Calculated properties

Within rev-vdW-DF2, the reaction Ir(hfac)(CO)2* → Ir(hfac)(CO)* + CO* on Ir(211) precovered with 4.4 Al per nm² (1.82 nm² cell, hfac: hexafluoroacetylacetonate) (remark: this method missed its lab check on clean surfaces' barriers; it may split as it lands) is found to have an activation energy from the adsorbed reactant of 0.34 eV. Within r²SCAN on HSE06 geometries, Zr_Al in aluminum nitride (AlN) (charge -1, spin 1, about C3v symmetry, nucleus: N with 4 Al at 1.92 to 1.93 Å and 1 Zr at 2.66 Å, 2.66 Å from the atom with the most spin) is found to have a ¹⁴N NQCC of 0.81 MHz and a site spin magnetisation (Voronoi-cell integration) of 0.071 electrons.